First-principles data

r2SCAN meta-GGA run on hydrogen interstitial (H_i) in amorphous In-Sb oxide with In:Sb = 5:1, defect charge state -1, H environment: 3 bonded In (1.89, 2.16, 2.21 Å), nearest O (2.38 Å) (remark: a learned potential made the glass; this method's wavenumbers just missed their lab check) finished: highest harmonic wavenumber of H = 1297 cm-1, Bader charge of H = -0.48 e
r2SCAN meta-GGA run on H at an O vacancy site in amorphous In La oxide with In and La in the atomic ratio 5:1, defect charge state +1, H environment: 3 bonded In (1.80, 2.11, 2.26 Å), nearest O (2.48 Å) (remark: a learned potential made the glass; this method's wavenumbers just missed their lab check) finished: highest harmonic wavenumber of H = 1600 cm-1, Bader charge of H = -0.47 e